trigonal Hf1 S2 Sn1 Te2 (space group P3m1), gallium dopant on a tin site, (0001)-oriented, in-plane biaxial strain of -0.5%, 1 of 4 sites doped by PBE+D3(BJ) → ΔE_sub -0.3 eV
trigonal ordered AlTe0.25Se0.25S0.5 (space group P3m1), germanium dopant on an aluminum site (site 3 of 4), 1 out of 16 by MACE-MPA-0 (machine-learned potential) (remark: doubtful: it includes the strain energy of another functional's geometry) → ΔE_sub 0.5 eV
rhombohedral As2 Cd1 K4 (space group R-3m), strontium dopant on a potassium site (10-fold site), 1 out of 16 by DFT (LDA) (remark: doubtful: it includes the strain energy of another functional's geometry) → ΔE_sub -0.3 eV
MgZn3O4 (space group Cm), N substituting for O (site 1 of 4), under -2.4% of biaxial strain in the (11-20) plane, 1 in 16 by DFT-PBEsol → ΔE_sub 5.7 eV
monoclinic ordered SnS0.4Se0.6 (space group C2/m), antimony dopant on a sulfur site, 1 out of 6 by PW91 → ΔE_sub 1.3 eV
cubic K2Sn2O3, indium dopant on a tin site, 1 out of 8 by SevenNet-l3i5 (machine-learned potential) → ΔE_sub 0.4 eV
Ga3AlN4 (space group P-43m), Pb substituting for Al, 1 in 4 by DFT (LDA) (remark: doubtful: it includes the strain energy of another functional's geometry) → ΔE_sub 6.0 eV
tetragonal platinous sulfide, nitrogen dopant on a sulfur site, 1 out of 16 by PET-OMat-S (machine-learned potential) → ΔE_sub 2.8 eV
orthorhombic C2 Hf1 Si1 (space group Cmc2_1), antimony dopant on a silicon site, ε_biaxial = +1.5%, strain plane (10-10) in the ordered-cell basis, doping level 1/8 by DFT-PBEsol → ΔE_sub 2.3 eV
Sc2S3 (space group C2/m), Se substituting for S (site 1 of 2), 1 in 18 by PET-OMat-S (machine-learned potential) → ΔE_sub 0.4 eV
monoclinic ordered Hf0.5Zr0.5SeTe (space group P2/m), iodine dopant on a tellurium site, 1 out of 8 by r²SCAN+rVV10 (remark: doubtful: it includes the strain energy of another functional's geometry) → ΔE_sub -0.4 eV
trigonal S3 Se1 V1 W1 (space group P3m1), bismuth dopant on a vanadium site, 1 out of 4 by PBE+D3(BJ) → ΔE_sub 4.8 eV